DFT results

## low-density amorphous InGaZnO4 (4.75 g/cm³), Ga atom (bonded to 5 O; 2.51 Å from the defect) at interstitial H (charge +1; as a hydroxyl; nearest metals Ga at 2.5 Å, In at 2.8 Å, In at 2.9 Å, In at 3.0 Å and In at 3.0 Å)
LAK on r2SCAN geometries results
remark: such values missed their lab check; a learned potential made the glass; includes a lasting rearrangement of the glass
NQCC C_Q for Ga-71: -11.1 MHz